DFT results

| Crystal | Symmetry | Case | Theory | Remark | Result |
|---|---|---|---|---|---|
| single Ni-for-Al substitution in the terminating Al plane of NiAl(100) | - | - | r2SCAN+rVV10 on rescaled rev-vdW-DF2 geometries | the same calculation in rev-vdW-DF2 missed its lab check on pure metals | segregation energy (from the like site 5.7 Å deep, negative if this site is favored) -0.88 eV |
| amorphous SiO2 with 4.1 OH groups/nm² | - | O atom (in a molecule with no bond to the surface; bonded to C and Si; one of 2 alike) of intact adsorbed (3-aminopropyl)triethoxysilane, surface coverage 0.69 nm⁻² | PBEsol ΔSCF on r2SCAN+rVV10 geometries | not checked against measurements; one small patch, and a learned potential made the glass; the surface is metastable, as it has a lower form | core-level O 1s binding-energy shift (relative to O bonded to C and Si in gaseous APTES) 0.36 eV |
| (2×1) Si(100) with F on every dimer atom, one each | - | etch step F(g) → F (on its neighbour Si), with the surface's Si-Si parted (the first reaction of F• near the Si-Si dimer bond of (*O)(*Si)(*SiF)SiF; O inserted in one of its back bonds), 1.18 nm² surface cell | r2SCAN+rVV10 | this method missed its lab check on barriers; another bond may react more easily; no saddle was found; semilocal DFT tends to lower or remove radicals' barriers | activation barrier (from the start of the path) 0.00 eV |
| NH2/NH-terminated a-Si3N4 (4.3 NH2 nm⁻², 4.3 NH nm⁻²) | - | etch step (*N)SiF3 + HF(g) → *NH + SiF4(g) (HF breaking the last Si-N back bond; once the site has reacted with 2 HF), Si center with bond distances of 1.58, 1.58 and 1.58 Å to F and 1.67 Å to N before reaction, 1.67 Å bond cleaved, 1.16 nm² simulation cell | transition-state theory on rev-vdW-DF2//r2SCAN+rVV10 | r2SCAN+rVV10 missed its lab check on barriers; a higher saddle may lie on the way; its edge-sharing tetrahedra may be unusually reactive; one patch of a glass that a learned potential made; one site of one small amorphous model; the surface is metastable, as it has a lower form | log10 of the rate of crossing the barrier in s⁻¹ (from the gas at 1 Torr, per free site, 250 °C) -2.4; log10 of the rate of crossing the barrier in s⁻¹ (from the gas at 1 Torr, per free site, 600 °C) -0.5; log10 of the rate constant of crossing the barrier in s⁻¹ (from the adsorbed state, 25 °C) -9.0; log10 of the rate constant of crossing the barrier in s⁻¹ (from the adsorbed state, 250 °C) 0.3; log10 of the rate constant of crossing the barrier in s⁻¹ (from the adsorbed state, 600 °C) 5.2 |
| a-In–Ga–Zn–O with cation ratio In:Ga:Zn = 5:1:6 | - | O atom (bonded to 1 In and 3 Zn at 1.91 to 2.06 Å), undefected host, quenched structure no. 5 | LAK on r2SCAN geometries | such values missed their lab check; a learned potential made the glass | quadrupole coupling C_Q of ¹⁷O -2.02 MHz |
| Ir | Fm-3m | (7 5 -1) facet, miscut from (110), without reconstruction | LDA on rescaled PBEsol geometries | not checked against measurements | surface energy 3.56 J/m² |
| reaction Ru(dmpd)2* → Ru(dmpd)* + dmpd* on Ru(0001) precovered with 7.5 NH per nm² | - | 1.59 nm² cell, dmpd: 2,4-dimethylpentadienyl | r2SCAN+rVV10//rev-vdW-DF2 | the same calculation in rev-vdW-DF2 missed its lab check on clean surfaces' barriers; the layer has a lower arrangement that the search missed; the saddle has no imaginary mode on a rigid slab; the clean surface's value is doubtful; the clean surface was searched harder than the layer; the saddle is mainly another motion than the bond's breaking; it binds differently on the clean surface | energy of the transition state less that on the clean surface, both relative to the gas 2.66 eV |
| reaction Rh(acac)(cod)* → Rh(cyclo[CCH2CH2CHCHCH2CH2CH])(acac)* + H* on Rh(211) | - | acac: acetylacetonate, cod: 1,5-cyclooctadiene | harmonic transition-state theory on r2SCAN+rVV10//rev-vdW-DF2 | the same calculation in rev-vdW-DF2 missed its lab check on barriers; the slab's lower magnetic state isn't used | log10 of the forward rate constant in s⁻¹ (200 °C) 11.1; log10 of the forward rate constant in s⁻¹ (300 °C) 11.5; log10 of the forward rate constant in s⁻¹ (400 °C) 11.8 |